{"formula": "rhodium germanide", "sg": "P21/c", "xc": "r²SCAN", "bare intraband plasma frequency ħω_p [eV]": 1.68, "minimum Drude plasma frequency over polarization directions [eV]": 1.56, "position of the lowest plasmon resonance [eV]": 19.64, "αs (opaque sample) [%]": 47, "luminous transmittance T_lum for a 10 nm thin film [%]": 21, "width of the photon-energy range with hyperbolic dispersion [eV]": 0.00}
{"formula": "C8H6FKO3", "sg": "P21/c", "xc": "r2SCAN+rVV10", "n(O 2p) per atom summed over filled states": 4.6, "normalized first moment of the occupied O 2p projected density of states about the VBM [eV]": -3.28, "n(F 2p) per atom summed over filled states": 5.2, "normalized first moment of the occupied F 2p projected density of states about the VBM [eV]": -5.77}
{"formula": "V6Mn5Ge", "sg": "Immm", "xc": "r²SCAN", "n(V 3d) per atom summed over filled states": 3.9, "occupied V 3d band centre relative to EF [eV]": -1.83, "n(Mn 3d) per atom summed over filled states": 5.8, "occupied Mn 3d band centre relative to EF [eV]": -2.43, "n(Ge 4s) per atom summed over filled states": 1.4, "occupied Ge 4s band centre relative to EF [eV]": -9.47}
{"formula": "Ni12Ge3Sb", "sg": "P4/mmm", "xc": "r²SCAN", "bare intraband plasma frequency ħω_p [eV]": 2.24, "minimum Drude plasma frequency over polarization directions [eV]": 1.91, "position of the lowest plasmon resonance [eV]": 18.22, "plasmonic FOM (−Re ε/Im ε) at 633 nm": 0.58, "αs (opaque sample) [%]": 35, "luminous transmittance T_lum for a 10 nm thin film [%]": 22}
{"formula": "IrTlCs2I6", "sg": "Fm-3m", "xc": "HSE", "calculated direct band gap [eV]": 2.27, "calculated band gap with SOC [eV]": 1.86, "calculated direct gap Eg,dir with spin-orbit coupling included [eV]": 1.89}
{"formula": "Zn3Rb2O4", "sg": "C2/c", "xc": "r²SCAN", "bandgap pressure coefficient αP [meV/GPa]": 46.2, "calculated volumetric deformation potential of the energy gap [eV]": -2.93, "calculated change in the smallest direct energy gap per unit volumetric strain [eV]": -2.93, "bulk modulus of elasticity [GPa]": 63.4}
{"formula": "CuBF4", "sg": "P21/c", "xc": "r²SCAN", "distance to the convex hull [meV per atom]": 70, "cohesive energy [eV atom⁻¹]": 4.67, "crystallographic density Dx [g cm⁻³]": 3.51}
{"formula": "ZrPaI4", "sg": "Cm", "xc": "r2SCAN+rVV10", "shortest Zr–I bond length [Å]": 2.94, "shortest Pa–I bond length [Å]": 3.07}
{"formula": "Ag7Pt4", "sg": "Cm", "xc": "r²SCAN", "bulk resistivity times mean free path along the axis where the product is largest [×10⁻¹⁶ Ω m²]": 23.1}
{"formula": "C14H6Br4F4I2N6", "sg": "P-1", "xc": "r2SCAN+rVV10", "electric field gradient Vzz at I [×10²¹ V/m²]": 129, "EFG asymmetry parameter η at the I site": 0.10, "magnitude of e²qQ/h at the I site [MHz]": 2149, "highest-frequency I NQR line [MHz]": 644}
{"formula": "Ga13Ru2", "sg": "P-1", "xc": "r²SCAN", "Ru-4d N(EF) per eV per Ru atom": 0.41, "Ga-4s N(EF) per eV per Ga atom": 0.059, "Ga-4p N(EF) per eV per Ga atom": 0.16}
{"formula": "Ga3Zn2Ba4", "sg": "C2/m", "xc": "r²SCAN", "bulk modulus B0 [GPa]": 24}